First-principles data

We ran DFT (r2SCAN) on Cm₃P₂S (Immm) and found that its maximum ρλ over the transport axes is 51.1 ×10⁻¹⁶ Ω m².
We ran DFT (r2SCAN) on the sodium thallium nitride NaTlN (C2/m) and found that its maximum ρλ over the transport axes is 40.0 ×10⁻¹⁶ Ω m².
When V2PdPt5 (Pbam) is calculated with DFT (r2SCAN), the maximum ρλ over the transport axes is 12.5 ×10⁻¹⁶ Ω m² and the charge-current spin polarization P_j is 36 %.
We ran DFT (r2SCAN) on intermetallic Mn₄Ni₁₅In (P4/mmm) and found that its maximum ρλ over the transport axes is 16.2 ×10⁻¹⁶ Ω m² and its charge-current spin polarization P_j is 52 %.